First-principles data

[LDA + Landauer transport] Co at the (10-11)[1-210] symmetric tilt grain boundary in hcp Ru, substituting for Ru, 1.52 solute atoms per nm² (remark: the same calculation in r2SCAN missed its lab check on pure metals' clean boundaries; the functionals differ widely on the added resistance; what a magnetic solute adds depends strongly on the functional; the functionals differ on the solute's moment; may not be converged; its magnetic state is unsure): spin-up areal resistance = 0.604 fΩ m², spin-resolved specific resistance (spin down) = 0.604 fΩ m²